DFT results

V2Tl2O7 (space group No. 14) by r2SCAN+U => crystallographic density D_x 5.45 g/cc, E_compound − E_competing phases 0 meV/atom
CsGaS2-mC16 (space group C2/c) by DFT-r2SCAN => crystallographic density D_x 3.51 g/cc, E_compound − E_competing phases 12 meV/atom, cohesive energy per atom 3.61 eV atom⁻¹
Ni5MnO6 (space group C2/m) by r2SCAN+U => crystallographic density D_x 6.53 g/cc, E_compound − E_competing phases 8 meV/atom
FrRb11O11C12N12S (space group No. 1) by r2SCANh => crystallographic density D_x 3.06 g/cc, E_compound − E_competing phases 46 meV/atom
GaLiGeO4 (space group No. 146) by DFT-r2SCAN => crystallographic density D_x 4.07 g/cc, E_compound − E_competing phases -14 meV/atom, cohesive energy per atom 4.88 eV atom⁻¹
Sn2Hf8Sc2N9 (space group No. 166) by DFT-r2SCAN => crystallographic density D_x 11.28 g/cc, E_compound − E_competing phases 47 meV/atom, cohesive energy per atom 6.88 eV atom⁻¹, density of states at the Fermi level 0.24 per eV per atom
SnRbCl3 (space group No. 4) by r2SCAN+rVV10 => crystallographic density D_x 3.46 g/cc, cohesive energy per atom 3.32 eV atom⁻¹
ordered Ge0.05Si0.95C (space group No. 6) by r2SCAN+rVV10 => crystallographic density D_x 3.38 g/cc, E_compound − E_competing phases 23 meV/atom